Simulation summary

bare Ru(0001), surface Ru atom (bonded to H and 9 Ru, and to C of the adsorbate; 0.1 Å above the adsorbate-free surface's top heavy atom) beside reacted MeCHO (split into C2H3O (on Ru) and H (on Ru)), coverage 0.99 per nm² | PBEsol ΔSCF on r2SCAN+rVV10 geometries (remark: other products may be lower) | Fermi-referenced Ru 3d5/2 XPS binding energy calibrated to a single measured peak 279.78 eV | E_B(Ru 3d5/2) − E_B(substrate Ru 3d5/2) -0.21 eV